Computed values

| formula | system | theory | remark | Arrhenius activation energy of the reaction from the adsorbed state at 250 °C [eV] | decadic logarithm of the rate coefficient in s⁻¹ for reaction out of the adsorbed state at 250 °C | log10(k_rev/s⁻¹) at 250 °C | base-10 logarithm of the reactive sticking coefficient, 250 °C |
|---|---|---|---|---|---|---|---|
| amorphous SiO2 with 4.1 OH per nm², carrying the product of O-H* + Ru(PhEt)(Et-chd) → O-Ru(PhEt)(Et-chd·H)* | reaction Ru(PhEt)(Et-chd·H)* + H2 → RuH(PhEt)* + Et-chd·H2, 1.45 nm² cell, gas at 10 Pa | transition-state theory on HSE06-D3(BJ)//r2SCAN+rVV10 | not checked against measurements; a higher saddle may lie on the way; a lower path may exist; one patch of a glass that a learned potential made; the precursor's own reaction is doubtful; the slab has a lower form | 0.56 | 6.2 | 2.5 | -6.9 |